Formula  Space group  Method  Lattice constant a [angstrom]  Unit-cell parameter c [angstrom]  ρ [g cm⁻³]  Mean nearest-neighbor separation [angstrom]  Separation of the closest pair of atoms [angstrom]
Tl2CdGeS4  I-42m  DFT (r2SCAN)  7.830  6.577  5.947  2.537  2.239
Fe-Pd-Ni compound FePd2Ni5  I4/mmm  DFT (PBEsol)  3.644  14.00  10.04  2.473  2.438